First-principles data

compound & system & method & remark & adsorption energy for molecular (undissociated) adsorption, negative if favorable [eV] \\
\hline
amorphous SiO2 with 4.1 OH/nm² & tetraisopropoxohafnium adsorbed on a full inhibitor layer of (dimethylamino)trimethylsilane (bound by SiMe3(NMe2) + H* → SiC3H9* + C2H7N; 2.8 per nm²), 1.45 nm² surface unit cell & optB88-vdW//r2SCAN+rVV10 & not checked against measurements; one patch of a glass that a learned potential made; the slab has a lower form & -1.18 \\